r²SCAN gives rhombohedral Al2O3 in #167 (corundum-type structure, in tension along [10-1-1], other stresses relaxed) a smallest aluminum–oxygen separation at maximum stress between atoms that were neighbours at zero strain of 1.84 angstrom and a max. Al-O interatomic distance at max. stress (zero-strain neighbor list) of 2.27 angstrom. PBE0-D3(BJ) gives gaseous [Al(OSiMe3)3]2 a shortest Al-O bond length (center to ligand) of 1.687 angstrom, a maximum centre–ligand Al–O bond distance of 1.827 angstrom, a partial charge on the central Al from IAO population analysis of 1.38 e, a q(Al) of the central atom from Bader analysis of 2.56 e and an internuclear distance between the central atoms of 2.695 angstrom. ωB97X-D3(BJ) predicts that gaseous Al(OiPr)2 (name: diisopropoxoaluminium) has a shortest central atom–ligand distance d(Al–O) of 1.693 angstrom, a maximum Al–O distance (central atom to ligand) of 1.699 angstrom and a bond angle ∠(O–Al–O) of 119 degrees.